{"formula": "3C-carborundum", "case": "complex of a carbon vacancy and a hydrogen interstitial, most favourable atomic arrangement for each defect charge", "xc": "HSE06", "remark": "not checked against measurements", "change in formation energy at a hydrostatic volume change of -1.5% (charge +1, Fermi level at the valence band top) [meV]": 15, "change in formation energy at a hydrostatic volume change of +1.5% (charge +1, Fermi level at the valence band top) [meV]": -22, "change in formation energy at -2% biaxial strain in the (001) plane in the most favourable orientation (charge +1, Fermi level at the valence band top) [meV]": -342, "change in formation energy at +2% biaxial strain in the (001) plane in the most favourable orientation (charge +1, Fermi level at the valence band top) [meV]": -87, "change in formation energy at -1% strain under uniaxial stress along [110] in the most favourable orientation (charge +1, Fermi level at the valence band top) [meV]": -66, "change in formation energy at +1% strain under uniaxial stress along [110] in the most favourable orientation (charge +1, Fermi level at the valence band top) [meV]": -30}
{"formula": "polar orthorhombic hafnium(IV) oxide", "sg": "No. 29", "case": "indium replacing hafnium, most favourable atomic arrangement for each defect charge", "xc": "HSE06", "remark": "not checked against measurements", "change in formation energy at a hydrostatic volume change of -1.5% (charge -1, Fermi level at the valence band top) [meV]": 79, "change in formation energy at a hydrostatic volume change of +1.5% (charge -1, Fermi level at the valence band top) [meV]": -76, "change in formation energy at -2% biaxial strain in the (001) plane (charge -1, Fermi level at the valence band top) [meV]": 86, "change in formation energy at +2% biaxial strain in the (001) plane (charge -1, Fermi level at the valence band top) [meV]": -119, "change in formation energy at -1% strain under uniaxial stress along [100] (charge -1, Fermi level at the valence band top) [meV]": 0, "change in formation energy at +1% strain under uniaxial stress along [100] (charge -1, Fermi level at the valence band top) [meV]": -3}
{"formula": "elemental silicon", "case": "substitutional tungsten, most favourable atomic arrangement for each defect charge", "xc": "HSE06", "change in formation energy at a hydrostatic volume change of -1.5% (charge 0) [meV]": 60, "change in formation energy at a hydrostatic volume change of +1.5% (charge 0) [meV]": -59, "change in formation energy at -2% biaxial strain in the (001) plane in the most favourable orientation (charge 0) [meV]": 78, "change in formation energy at +2% biaxial strain in the (001) plane in the most favourable orientation (charge 0) [meV]": -114, "change in formation energy at -1% strain under uniaxial stress along [110] in the most favourable orientation (charge 0) [meV]": 20, "change in formation energy at +1% strain under uniaxial stress along [110] in the most favourable orientation (charge 0) [meV]": -26}